When rock-salt SiC [Fm-3m] is calculated with rev-vdW-DF2 (remark: doubtful: it includes the strain energy of another functional's geometry), the energy relative to the R3m structure is 739.3 meV/atom.